TM predicts that C16H11IO (space group P1) (remark: doubtful: it includes the strain energy of another functional's geometry) has a formation energy per atom of -0.06 eV atom⁻¹. r²SCAN gives Ag2Cu2Rh3 (space group Cmcm) a net spin moment of 0.07 μB/atom. HSE12s+SOC predicts that InPt2Y2 (space group P4/mbm) (-1.5% biaxial strain parallel to (001)) (remark: doubtful) has a density of states within about 0.2 eV of the Fermi energy of 0.478 states/eV per atom. DD-r²SCANH gives C18H12N4 (space group P-1) (external pressure of 1 GPa) a calculated lowest direct bandgap of 2.786 eV. BEEF-vdW predicts that Ni3ScSi2 (space group P6/mmm) (using the YNi3Si2 cell parameters) has a net spin moment of 0.00 μB/atom. MS1 gives CrZrHf2N4 (space group Pmmm) a density of states within about 0.2 eV of the Fermi energy of 0.292 states/eV per atom, a near-E_F spin polarization of -3.70 % and a maximum atom-resolved spin moment of 2.761 μB. rSCAN predicts that PdTe5 (space group C2/m) (ε_biax = +2% in the (001) plane, all other strains zero) has a density of states within about 0.2 eV of the Fermi energy of 0.124 states/eV per atom. GGA-PBEsol gives RhCu3Y2B4C2 (space group C222) a formation energy per atom of -0.40 eV atom⁻¹. r²SCAN gives AlIn2As3 (space group Cmcm) a reflectance at 589 nm of 49.02 %, a refractive index n (λ = 589 nm) of 4.766, an imaginary refractive index (589 nm) of 2.036, a refractive index n (λ = 193 nm) of 1.281 and an imaginary refractive index (193 nm) of 2.130. PET-OMAD-S+D3(BJ) (machine-learned potential) predicts that GaIn2N3 (space group P-4m2) has a compression modulus of 152 GPa. N12 predicts that ReMo3S6Te2 (space group Imm2) has a calculated E_gap of 0.00 eV. MACE-MPA-0 (machine-learned potential) gives BiOsCa2O6 (space group R-3) a mean atomic volume of 14.0 A^3/atom. HSE06+D3(BJ) predicts that C4H10F4GeS2 (space group P2_1/c) (external pressure of 4.5 GPa) has a lowest optical-branch frequency at the BZ center (negative for an imaginary mode) of 14.11 cm-1. PBEsol+DMFT gives Al5CuNi2 (space group P2) a largest lasting magnetic moment of any d shell in the paramagnetic regime of 0.033 μB, a maximum equal-time d-shell moment of 0.957 μB and a quasiparticle mass enhancement of 1.091. r²SCAN+rVV10 gives C6H6O7 (space group P2_12_12_1) an orientationally averaged effective hole mass (harmonic average) of 7.172 mₑ. PET-OMAD-S (machine-learned potential) predicts that In3CuSb2Te2 (space group P-4m2) has a Hill shear modulus of 19.30 GPa, an isotropic Young's modulus in the Voigt–Reuss–Hill (VRH) scheme of 50.65 GPa, an elastic stiffness c11 of 75.50 GPa, an elastic stiffness c12 of 22.21 GPa, an elastic stiffness c13 of 37.35 GPa and an elastic stiffness c33 of 59.73 GPa.